Compound; Symmetry; System; Method; Remark; Highest-frequency Γ mode without LO–TO splitting [cm^-1]
SrMgZnGa2; I-4m2; at 4 GPa; DFT (PBEsol); without LO-TO splitting; 274
ZnIn3SbTe4; P1; on the lattice of ZnIn3AsTe4; HSE06 hybrid DFT; without LO-TO splitting; 195
Na2SSnTe2; P3m1, no. 156; constrained to the Ag2SnSTe2 lattice; DFT (PBEsol); without LO-TO splitting; 244
ordered GaAs0.625Sb0.375; R3m, no. 160; -; DFT (PBEsol); without LO-TO splitting; 257